Task: estimate the RPBE//rev-vdW-DF2 result for SiHI3* dissociation to SiI3* + H* on the CoSi2(110) surface exposing both Co and Si (remark: it probably has a faster way to split; the saddle is mainly another motion than the bond's breaking; the reactant is unbound in this method, so this means little; the top lies below the separated reactants or products).
Answer: activation energy from the adsorbed reactant -0.04 eV

Q: What does HISS give for Si on Hf's site near the interface of HfO2/SiO2 on Si(001) (0.2 Å into the amorphous SiO2 from interface 3, the second interface of SiO2 with HfO2, at a site bonded to 6 O, Fermi level at the VBM of Si, against Si and hcp Hf) (remark: one site in one model; a hybrid's energy for a metal is a doubtful reference; not checked against measurements)?
A: The ΔHf (q = 0) is 3.58 eV.

Task: estimate the rev-vdW-DF2//r2SCAN+rVV10 result for the reaction N-H* + InMe3 → N-InMe2* + CH4 (first ligand exchange) on amorphous Si3N4 with 4.3 NH2 and 4.3 NH per nm² (lateral cell size 1.16 nm²) (remark: r2SCAN+rVV10 missed its lab check on barriers; its edge-sharing tetrahedra may be unusually reactive; one patch of a glass that a learned potential made).
Answer: activation energy from the adsorbed state 1.09 eV, ΔETS (vs. separated reactants) -0.01 eV, Ea,rev (from adsorbed products) 1.61 eV and effective activation barrier E_eff (maximum height of any state above any preceding state, desorption included) 1.09 eV

Q: What does r2SCAN give for an O atom (bonded to 1 Ga and 2 Zn; 3.95 Å from the defect) at interstitial H (charge +1; as a hydroxyl; nearest metals Zn at 2.2 Å, Ga at 2.5 Å, Zn at 2.5 Å, Zn at 2.9 Å and Ga at 3.0 Å) in amorphous Ga-Zn oxide (Ga:Zn = 1:2) (remark: not checked against measurements; a learned potential made the glass; without the cell's charged background, about 0.2 eV higher per unit of positive charge; with the core hole its sign may differ)?
A: The initial-state oxygen 1s core-electron binding energy minus its mean value in the film without defects is -0.67 eV and the initial-state oxygen 1s core-electron binding energy minus that of the same atom without the defect is 0.10 eV.